Calculated properties

SrY$_{2}$Te$_{4}$ (P2/m)
functional: DFT (r2SCAN)
density: 4.96 g/cm³
energy above competing phases: 9 meV/atom
cohesive energy: 4.52 eV/atom

Mn$_{2}$Fe$_{3}$Al(010) (Cmmm)
functional: DFT (r2SCAN)
surface energy: 2.29 J/m2

MgTaN$_{2}$ (I4$_{1}$/amd)
functional: DFT (r2SCAN)
density: 9.53 g/cm³
energy above competing phases: 72 meV/atom
cohesive energy: 6.10 eV/atom
states at Fermi level: 0.20 per eV per atom

MgCo4(TeO3)4Br2 (C2/c)
functional: r2SCAN+U+rVV10
largest atomic moment: 2.58 μB
magnetisation: 0.00 T
lead of parallel spins over the best other order: -5 meV per magnetic atom

Ge4SeS3 (P-1)
functional: GW (G0W0 from HSE06)
calculated band gap: 1.94 eV

RhSbS (P213)
functional: r2SCAN+rVV10
bulk modulus: 137 GPa

Li$_{4}$Ti$_{9}$O$_{20}$ (I4$_{1}$/a)
functional: PBEsol+DMFT at 600 K, paramagnetic
largest instantaneous local moment along one axis by DMFT: 1.19 μB
paramagnet's largest lasting local moment along one axis by DMFT: 0.00 μB

MnFe$_{6}$Ge$_{6}$ (P6/mmm)
functional: DFT (r2SCAN)
energy of formation: -0.04 eV/atom

FeNiP (P$\bar{6}$2m)
functional: DFT (r2SCAN)
largest atomic moment: 2.63 μB
magnetisation: 0.00 T
size of the spin polarisation at Fermi level: 0.00 %
lead of parallel spins over the best other order: -65 meV per magnetic atom

InGa7As8 (F-43m)
functional: DFT (r2SCAN)
density: 5.32 g/cm³
energy above competing phases: 14 meV/atom
cohesive energy: 3.26 eV/atom

antiperovskite Ca$_{3}$SbN
functional: r2SCAN+rVV10
density: 3.77 g/cm³
energy above competing phases: -136 meV/atom
cohesive energy: 4.18 eV/atom

ZnVO3 (C2/c)
functional: r2SCAN+U
density: 5.06 g/cm³
energy above competing phases: 29 meV/atom

CH4 (I-43m)
functional: evGW0 from r2SCAN
least direct gap by evGW0: 13.01 eV

Ruddlesden–Popper Sr$_{3}$V$_{2}$O$_{7}$, spin-restricted
functional: r2SCAN+U
volume: 12.3 Å³/atom

Cs2SO4 (Pnma)
functional: DFT (r2SCAN)
shear modulus: 13 GPa
Young's modulus: 33 GPa

YIn$_{3}$N$_{4}$ (Cm)
functional: the RPA on the bulk modulus (on r2SCAN's orbitals)
bulk modulus by the RPA: 130.9 GPa